Task: estimate the DD-RSH-CAM result for an Ag-on-Sb substitution (AgSb) in antimonselite (antimony selenide) (4c site, 6-fold coordinated by selenium, average site–Se distance 2.95 Å) (remark: this charge state isn't settled).
Answer: nearest-neighbour Ag–Se distance, charge state +2 2.64 Å, Ag displacement from the ideal lattice site, charge state +2 0.84 Å, nearest-neighbour Ag–Se distance, charge state +1 2.70 Å, Ag displacement from the ideal lattice site, charge state +1 0.51 Å, nearest-neighbour Ag–Se distance, charge state 0 2.73 Å and Ag displacement from the ideal lattice site, charge state 0 0.96 Å

Task: estimate the HSE06 result for an Ag-on-Mo substitution (AgMo) in 2H-molybdenum diselenide (space group P6_3/mmc, no. 194).
Answer: nearest-neighbour Ag–Se distance, charge state -2 2.55 Å and Ag displacement from the ideal lattice site, charge state -2 0.36 Å